formula & symmetry & system & functional & remark & result \\
\hline
trigonal HfTi$_2$MoN$_4$ & No. 156 & - & HSE06 & doubtful: it includes the strain energy of another functional's geometry & formation energy -1.28 eV per atom \\
monoclinic Ag$_2$HgGeSe$_3$Te & No. 8 & P = 4 GPa & LDA & - & volume per atom 23.7 Å^3/atom \\
orthorhombic LaAg$_3$Au & No. 44 & - & HSE06 & - & volume per atom 22.2 Å^3/atom \\
rhombohedral NaRhBr$_6$ & No. 148 & - & WC & - & single-crystal elastic constant C33 45.38 GPa; single-crystal elastic constant C44 6.37 GPa; ν$_{VRH}$ 0.356; polycrystalline longitudinal elastic wave velocity v$_l$ 2.643 km s⁻¹; polycrystalline shear wave velocity 1.248 km s⁻¹; Debye temperature Θ$_D$ from the average sound velocity 140.4 K \\
orthorhombic Sr$_2$PdO$_4$ & No. 65 & - & HSE06 & - & volume per atom 16.5 Å^3/atom \\
monoclinic Ac$_2$Lu$_2$Te$_5$S & No. 8 & biaxially strained by -2.4% in the (010) plane, cell otherwise fixed & PBEsol & - & lowest optical-branch frequency at the BZ center (negative for an imaginary mode) 38.83 cm^-1 \\
KTlCu2Cl4 & I222 & - & HSE06 & doubtful & volume per atom 28.5 Å^3/atom \\
tetragonal CaMgZn & No. 107 & in the unit cell of CaMgCu & r²SCAN & - & mean nearest-neighbor separation 2.885 Å; average distance from the Zn site to its 12 nearest neighbors 3.095 Å \\
monoclinic HgZn$_3$TeS$_3$ & No. 8 & - & PBEsol & - & bulk modulus B$_0$ 64 GPa \\
Ga2Sc3N5 & C2/m & - & PBEsol & - & electron effective mass 0.38 m₀ \\
tetragonal MgSc$_3$Ru$_2$ & No. 123 & - & r²SCAN & doubtful & density of electronic states g(E) within roughly 0.2 eV on either side of the Fermi level 0.632 states/eV per atom \\
LuScGe2O7 & C2 & - & r²SCAN & doubtful & m$_h$* (harmonic average over directions) 2.419 m₀ \\